Computed values

crystal  symmetry  system  theory  remark  result  experimental value
Bi2Sb3P3  P4/mmm  -  r²SCAN+rVV10  -  ΔHf 0.31 eV atom⁻¹  -
InO (indium oxide)  #139  -  r²SCAN+U  -  density ρ 5.96 g cm⁻³  -
InCr2W2O3F9(11-23) surface  #155  -  r²SCAN+U  may be polar  surface energy per unit area 0.99 J/m^2  -
Zn2MnWS6 (zinc manganese tungsten sulfide)  #1  -  r²SCAN+rVV10  -  magnetic moment 0.00 Bohr magnetons per atom  -
ZrSe2 (zirconium selenide)  #227  no spin  r²SCAN+rVV10  -  mean atomic volume 26.0 Å^3/atom  -
Zr3PtB3 (zirconium platinum boride)  #10  -  r²SCAN  the magnetic order is undecided  magnetic moment 0.01 Bohr magnetons per atom  -
Cu4Ti3O8  P2/c  (011) surface  r²SCAN  -  IP 5.61 eV  -
NiCO3·5H2O  #2  -  r²SCAN+rVV10  -  bulk elastic modulus 31 GPa  -
NbN (niobium nitride)  #189  -  GGA-PBEsol  -  theoretical electronic band gap 0.00 eV  NbN (δ, cubic, Fm-3m): band gap 0 eV (a metal, no gap)
Sc2TiMn3Si3 (scandium titanium manganese silicide)  #38  (0 5 1) surface plane  r²SCAN  -  surface energy per unit area 1.89 J/m^2  -
GeSi2N4  I-42d  -  r²SCAN  -  mean atomic volume 10.1 Å^3/atom  -
Ni4Co3V9C36Cl32  #1  -  r²SCAN+rVV10  the magnetic order is undecided  max. atomic moment 2.59 μ_B; net magnetization 0.12 T; magnetic energy difference ΔE = E_other − EFM (lowest-energy other order) -29 meV per magnetic atom  -